DFT results

[DD-r2SCAN] rutile GeO2 in P42/mnm, Au on Ge's site, net spin 0 μB at charge +1 and 1 μB at charge 0, in a metastable form at charge 0 (remark: such values missed their lab check): emission linewidth at 0 K for hole capture by the 0 charge state = 0.65 eV